compound	space group	system	method	remark	result	expt.
tin sesquiselenide(0001) surface	R-3c	slab thickness = 6.5 Å	PBEsol	-	E<sub>vac</sub> − E<sub>CBM</sub> 4.47 eV	-
In<sub>2</sub>RuHf<sub>6</sub>	P-62m	-	PBEsol	-	density of states N(E) averaged over approximately E<sub>F</sub> ± 0.4 eV 1.011 states/eV per atom	-
RhKF<sub>6</sub>(11-20) surface	R-3	slab thickness = 7.5 Å	HSE06	-	E<sub>vac</sub> − E<sub>CBM</sub> 7.51 eV	-
Zn<sub>3</sub>Cd<sub>4</sub>S<sub>4</sub>Se<sub>3</sub>	R3m	N at the S position (site 3 of 4), 1 in every 12 substituted	r²SCAN+rVV10	doubtful: it includes the strain energy of another functional's geometry	substitution energy E<sub>sub</sub> 3.68 eV	-
Zn<sub>2</sub>SiF<sub>8</sub>	C2/m	-	PBEsol	-	θ<sub>D</sub>^el 393.9 K	-
Ga<sub>3</sub>NiLa(100) surface	I-4m2	slab thickness = 4.2 Å	HISS+SOC	-	work function Φ 4.00 eV	-
hafnon (hafnium silicate)	-	-	PBEsol	-	computed energy gap 5.38 eV	HfSiO4 (amorphous): band gap 6.0 eV
FeLiCs<sub>2</sub>Cl<sub>6</sub>(110) surface	Fm-3m	slab thickness = 10.6 Å	HSE06	not the ground state	computed energy gap 2.36 eV	-
GaAlBAs3	Imm2	(100) surface, 9.4 Å film	r²SCAN	-	E<sub>vac</sub> − E<sub>CBM</sub> 4.78 eV	-
AgAu<sub>3</sub>(100) surface	I4/mmm	slab thickness = 8.1 Å	mBEEF	-	computed energy gap 0.00 eV	-
Sn<sub>3</sub>Ga<sub>3</sub>Nb<sub>10</sub>	P1	neutral Ga vacancy (next to 2 Ga and 8 Nb), 32-site supercell, all Δμ = 0 relative to the elemental phases	PET-MAD-S 1.6 (machine-learned potential)	-	formation energy E<sub>f</sub> 3.35 eV	-
TiNb<sub>2</sub>Ta<sub>3</sub>C<sub>6</sub>	P-1	Si at the C position (next to 2 Nb, 3 Ta and 1 Ti), 1 in every 12 substituted	SG4	-	density of states N(E) averaged over approximately E<sub>F</sub> ± 0.4 eV 0.340 states/eV per atom	-